Simulation summary

| compound | system | method | remark | N 1s binding energy (referenced to the vacuum level of the adsorbate-free surface, calibrated to one measured line) [eV] | ΔBE(N 1s) vs. the substrate peak [eV] |
|---|---|---|---|---|---|
| β-Si₃N₄(0001) (6.0 NH₂/nm², 6.0 NH/nm²) | N atom (in Cl5H5HfN3Si2; bonded to 2 H and Hf; accepting an H bond from N) of the adsorbed product of the step Hf-N-H* + Si2Cl6 → Hf-N-Si(SiCl3)Cl2* + HCl (earlier: HfCl4 binds at N-H and loses Cl as HCl, then NH3 replaces the grafted group's Cl with NH2, releasing HCl (three times); SiCl3 = trichlorosilyl), coverage 0.67 per nm² | HSE06 ΔSCF on r2SCAN+rVV10 geometries | its lab check passed, but had no case like this; the product may have lower forms | 401.25 | 0.81 |